a-(TiO₂)₀.₆(Nb₂O₅)₀.₂₆₇(Sc₂O₃)₀.₀₆₇(ZrO₂)₀.₀₆₇ by r2SCAN+rVV10 (remark: a learned potential made the glass) => electronic dielectric constant εel 5.02, static dielectric constant κ 25.4
amorphous Ge16Ga10Te74 by HSE06 (remark: a learned potential made the glass) => theoretical band gap excluding tail states 1.199 eV
a-TaTiGeOx (Ta:Ti:Ge = 46:38:16) by r2SCAN+rVV10 (remark: a learned potential made the glass) => harmonic specific heat at 100 K 0.159 kJ/(kg K), harmonic specific heat at 150 K 0.241 kJ/(kg K), harmonic specific heat at 200 K 0.306 kJ/(kg K), harmonic specific heat at 250 K 0.356 kJ/(kg K), harmonic specific heat at 300 K 0.393 kJ/(kg K), harmonic specific heat at 400 K 0.444 kJ/(kg K)
a-Al₀.₅Si₀.₂₄Zr₀.₁₄Hf₀.₁₂O₁.₅₂₄N₀.₁₅₁ by r2SCAN+rVV10 (remark: a learned potential made the glass; this method failed its lab check; its conductivities tend to be low) => Allen–Feldman thermal conductivity κAF at T = 100 K 0.410 W m-1 K-1, Allen–Feldman thermal conductivity κAF at T = 150 K 0.603 W m-1 K-1, Allen–Feldman thermal conductivity κAF at T = 200 K 0.749 W m-1 K-1, Allen–Feldman thermal conductivity κAF at T = 250 K 0.857 W m-1 K-1, Allen–Feldman thermal conductivity κAF at T = 400 K 1.04 W m-1 K-1, Allen–Feldman thermal conductivity κAF at T = 500 K 1.10 W m-1 K-1
a-(Ta₂O₅)₀.₃₅₁(BaO)₀.₂₅₇(TiO₂)₀.₂₃(ZrO₂)₀.₁₆₂ by r2SCAN+rVV10 (remark: a learned potential made the glass) => harmonic specific heat at 500 K 0.394 kJ/(kg K), harmonic specific heat at 600 K 0.408 kJ/(kg K)
amorphous Si84Sr16 oxynitride with 73% N by r2SCAN+rVV10 (remark: a learned potential made the glass; this method failed its lab check; its conductivities tend to be low) => Allen–Feldman thermal conductivity κAF at T = 600 K 1.20 W m-1 K-1
a-Al₄₀O₆₀ (at.%), Eu incorporated on the Al site, mean over sites by r2SCAN (remark: the same calculation in HSE06 failed its lab check; a learned potential made the glass) => (+/0) defect level above the top of the valence band 0.01 eV, (0/−) defect level above the top of the valence band 2.83 eV
a-(Ga₂O₃)₀.₂₇₃(In₂O₃)₀.₂₄₂(ZnO)₀.₄₈₅ by r2SCAN+rVV10 (remark: a learned potential made the glass) => harmonic specific heat at 500 K 0.506 kJ/(kg K), harmonic specific heat at 600 K 0.521 kJ/(kg K)
a-(HfO₂)₀.₅₄(SiO₂)₀.₃₂(ZrO₂)₀.₁₄ by r2SCAN+rVV10 (remark: a learned potential made the glass) => density ρ 6.636 g cm⁻³, elastic modulus 121.742 GPa, mean number of nearest neighbours around a cation 5.635, average bond length 2.006 Å, energy of formation ΔEf -3.439 eV atom⁻¹
a-(TiO₂)₀.₇₀₁(Nb₂O₅)₀.₁₆₉(Bi₂O₃)₀.₁₃ by r2SCAN+rVV10 (remark: a learned potential made the glass) => density ρ 5.20 g cm⁻³
amorphous In80Si20 oxide by r2SCAN+rVV10 (remark: a learned potential made the glass; this method failed its lab check; its conductivities tend to be low) => kAF (T = 300 K) 0.677 W m-1 K-1, thermal diffusivity coefficient at 300 K 0.288 mm²/s
amorphous Ge11Se81S8 by r2SCAN+rVV10 (remark: a learned potential made the glass; its conductivities tend to be high) => 300 K min. thermal conductivity (Cahill-Pohl) 0.23 W m-1 K-1, Cahill–Pohl κ_min(T → ∞) 0.23 W m-1 K-1, P-wave velocity VP 1.98 km/s, transverse sound velocity vt 1.06 km/s